Simulation summary

## Hf2PbCaO6 in Imm2
r²SCAN results
maximum distance from Pb to its first-shell neighbors: 2.606 Å

## Pb2PtCaO6 in Cmmm, at 7.5 GPa
r²SCAN results
maximum distance from Pb to its first-shell neighbors: 2.198 Å
relative volume change: -4.959 %

## PbAg2Br4 in C2/m, +1.5% isotropic strain within the (010) plane
GGA-PBEsol results
maximum distance from Pb to its first-shell neighbors: 3.033 Å
(010) out-of-plane strain: -1.363 %

## Pb4GeSn3 in Cmm2, +1.2% strain applied along the [001] axis
r²SCAN results
maximum distance from Pb to its first-shell neighbors: 2.980 Å
mean transverse normal strain: -0.418 %

## Sn3Pb7 in C2/m, +1% isotropic strain within the (001) plane
GGA-PBEsol results
maximum distance from Pb to its first-shell neighbors: 3.523 Å
(001) out-of-plane strain: -0.940 %

## Pb2O3 in P21/c, +2% uniaxial strain along [100]
r²SCAN results
maximum distance from Pb to its first-shell neighbors: 3.088 Å
mean transverse normal strain: -0.520 %

## orthorhombic caesium lead bromide in Pnma
r²SCAN results
maximum distance from Pb to its first-shell neighbors: 3.241 Å

## BaPb3S4 in Cmmm, -1.6% uniaxial strain along [010]
r²SCAN results
maximum distance from Pb to its first-shell neighbors: 3.053 Å
mean transverse normal strain: 0.201 %

## SnPb3S2Se2 in Cmmm, at 2 GPa
r²SCAN results
maximum distance from Pb to its first-shell neighbors: 3.026 Å
relative volume change: -3.555 %

## cotunnite (PbCl2) in Pnma, at 4 GPa
r²SCAN results
maximum distance from Pb to its first-shell neighbors: 3.010 Å
relative volume change: -9.615 %

## Sr2SnPbSi in Pm, +2.4% biaxial strain in the (010) plane
r²SCAN results
maximum distance from Pb to its first-shell neighbors: 2.736 Å
(010) out-of-plane strain: -1.191 %